Computed values

1. reaction SiH2SiH2* → 2 SiH2* on Si-terminated ZrSi2(021) (axes c < a < b): r2SCAN+rVV10//rev-vdW-DF2 (remark: the same calculation in rev-vdW-DF2 missed its lab check; a much lower path may exist) activation barrier from the adsorbed reactant 1.77 eV
2. the reaction CH3CHO* → CH3CO* + H* on Al/Ru-terminated RuAl(110): r2SCAN+rVV10//rev-vdW-DF2 (remark: the same calculation in rev-vdW-DF2 missed its lab check; the slab's lower magnetic state isn't used) activation barrier from the adsorbed reactant 0.00 eV, energy of the transition state relative to the gas-phase reactant -1.81 eV
3. elementary step Al(CH$_{3}$)$_{2}$Cl* → Al(CH$_{3}$)$_{2}$* + Cl* on NiAl(110) (Al/Ni termination, CH$_{2}$CHCH$_{2}$ precoverage 3.2 nm⁻²), 0.94 nm² of surface per periodic cell: r2SCAN+rVV10//rev-vdW-DF2 (remark: the same calculation in rev-vdW-DF2 missed its lab check on clean surfaces' barriers; the saddle has no imaginary mode on a rigid slab) activation barrier from the adsorbed reactant 0.55 eV, energy of the transition state relative to the gas-phase reactant -0.85 eV, energy of the transition state less that on the clean surface, both relative to the gas 0.31 eV
4. reaction Ir(hfac)(CO)* → Ir(hfac)* + CO* on Ir(100), hfac: hexafluoroacetylacetonate: rev-vdW-DF2 (remark: this method missed its lab check; a bond is so stretched that an adsorbate may be little more than its pieces; the barrier may be far too high, as the path may not begin at the reactant's lowest pose) activation barrier from the adsorbed reactant 0.42 eV